Computed values

| compound | space group | case | theory | calculated bandgap [eV] |
|---|---|---|---|---|
| Ru4Pd5 intermetallic | I4/mmm, #139 | - | hybrid DFT (HSE06) | 0.00 |
| BaAu2HfSe4 (barium gold hafnium selenide) | I222, #23 | - | DFT (PBEsol) | 0.91 |
| SnGeSi4 | P-3m1, #164 | - | LAK | 0.19 |
| C4H3BrN2 | P2_1/c, #14 | pressure: 2 GPa | r²SCAN+D3(BJ) | 3.18 |
| AuPbBi intermetallic | P3m1, #156 | - | DFT (PBEsol) | 0.00 |
| ZrPtSi (zirconium platinum silicide) | Pnma, #62 | uniaxially strained by +2% along [001] | DFT (LDA) | 0.00 |
| Zr8Cu2GaPd intermetallic | P422, #89 | - | DFT (PBEsol) | 0.00 |
| CuNpPO | P4/nmm, #129 | uniaxially strained by +2.4% along [001] | BLYP | 0.00 |